Computed values

When KPdCrF6 (P-31c) is calculated with r2SCAN+U, the ΔE_f is -2.5 eV/atom.
When Sc2Sn (Pnma, No. 62) is calculated with r2SCAN meta-GGA, the ΔE_f is -0.6 eV/atom.
When ScCoH6 (C2/m, No. 12) is calculated with PBEsol, harmonic, the minimum PBEsol ω_opt at Γ (< 0 if imaginary) is 77 cm^-1, the highest zone-centre vibrational frequency in PBEsol neglecting LO–TO splitting is 1969 cm^-1, the min ω_ph(q) over cell-doubling q (PBEsol, < 0 if imaginary) is 34 cm^-1, the PBEsol minimum phonon frequency ω_min (negative if imaginary, otherwise set to 0) is 0 cm^-1, the maximum phonon frequency (PBEsol) is 1973 cm^-1 and the centroid of the PBEsol phonon density of states is 876 cm^-1.
We ran r2SCAN+U on Fe2TiVO6 (P1, No. 1) and found that its largest local moment is 3.40 Bohr magnetons, its spontaneous magnetization is 0.00 T and its energetic preference for ferromagnetism over the lowest-lying alternative ordering is -4 meV per magnetic atom.
We ran r2SCAN meta-GGA on TiFe2Co5 (I4/mmm, No. 139) and found that its total magnetic moment per atom is 1.7 Bohr magnetons per atom.
When MnUF6 (R-3, No. 148) is calculated with r2SCAN meta-GGA, the largest local moment is 4.21 Bohr magnetons.
When Mn2FeRh3Si2 (R3m) is calculated with r2SCAN meta-GGA, the largest local moment is 3.59 Bohr magnetons, the spontaneous magnetization is 1.06 T, the magnitude of the spin polarization at the Fermi level is 64 % and the energetic preference for ferromagnetism over the lowest-lying alternative ordering is 64 meV per magnetic atom.
We ran HSEsol on TlAl2TeBr5 (P1) and found that its calculated direct band gap is 4.43 eV, its calculated E_gap with SO coupling is 3.99 eV, its calculated density is 4.16 g/cm³ and its ΔE vs. competing phases is 22 meV atom⁻¹.
When C6P2O5 (C2, No. 5) is calculated with mBJ, the calculated offset of the smallest direct gap above E_g from the modified Becke–Johnson (mBJ) potential is 0.00 eV.
When YCuSi (P6_3/mmc, No. 194) is calculated with r2SCAN meta-GGA, the calculated density is 5.37 g/cm³, the ΔE vs. competing phases is -66 meV atom⁻¹, the atomisation energy per atom is 4.96 eV/atom and the total density of states (TDOS) at E_F is 0.41 per eV per atom.
We ran GGA-PBE on AgLaPdO4 (C2/c, No. 15) and found that its cell volume per atom is 14 Å³/atom.
When Tl3SbS3 (R3m, No. 160) is calculated with r2SCANh, the cell volume per atom is 29 Å³/atom.
Experiment gives SnO (P4/nmm) a density of 6.53 g/cm³ (specific gravity) and a cohesive energy of 837.1 kJ/mol (atomisation enthalpy at 298 K). When SnO (stannous oxide) (Pca2_1, No. 29) is calculated with GGA-PBE, the calculated density is 5.14 g/cm³, the ΔE vs. competing phases is 7 meV atom⁻¹ and the atomisation energy per atom is 4.40 eV/atom.
We ran r2SCAN meta-GGA on TiNi2Cd (Fm-3m, No. 225) and found that its total magnetic moment per atom is 0.0 Bohr magnetons per atom.
We ran GGA-PBE on B4CN4 (Amm2, No. 38) and found that its total magnetic moment per atom is 0.0 Bohr magnetons per atom.
We ran GGA-PBE on RuSbS (P21/c) and found that its calculated direct band gap is 0.98 eV.